We ran HSE06 hybrid DFT on a Co-for-Al substitution (Co_Al) in AlN (charge -1, spin 3/2, about C3v symmetry, nucleus: N with 3 Al at 1.84 Å and 1 Co at 2.03 Å, 2.03 Å from the atom with the most spin) and found that its ¹⁴N isotropic hyperfine coupling constant is 3.66 MHz, its ¹⁴N anisotropic hyperfine constant b (A∥ = a + 2b) is 0.77 MHz, its CQ(¹⁴N) is 0.26 MHz, its asymmetry of the EFG tensor is 0.00, its integrated spin magnetization in the atom's Voronoi volume is 0.056 electrons and its l = 0 projected spin population in the atom's PAW sphere is 0.004 electrons. When a H–Sn defect pair (H_i–Sn_Ga) in GaN (charge +1, spin 1/2, about Cs symmetry, nucleus: N with 1 H at 1.03 Å and 3 Ga at 1.97 Å, 2.54 Å from the atom with the most spin) is calculated with HSE06 hybrid DFT (remark: this charge is never the stable one), the ¹⁴N isotropic hyperfine coupling constant is 110 MHz, the ¹⁴N anisotropic hyperfine constant b (A∥ = a + 2b) is 1.62 MHz, the CQ(¹⁴N) is 1.62 MHz, the asymmetry of the EFG tensor is 0.07, the integrated spin magnetization in the atom's Voronoi volume is 0.098 electrons and the l = 0 projected spin population in the atom's PAW sphere is 0.034 electrons. When a C–Be defect pair (C_N–Be_B) in h-BN (P6_3/mmc) (at the measured lattice, charge 0, spin 1, about C2v symmetry, nucleus: N with 2 B at 1.41 to 1.42 Å and 1 Be at 1.51 Å, 2.75 Å from the atom with the most spin, mean of 2 alike) is calculated with PBEsol on HSE06 geometries (remark: the ground state is unsure), the ¹⁴N isotropic hyperfine coupling constant is 2.85 MHz, the ¹⁴N anisotropic hyperfine constant b (A∥ = a + 2b) is 1.42 MHz, the CQ(¹⁴N) is -1.72 MHz and the integrated spin magnetization in the atom's Voronoi volume is 0.053 electrons.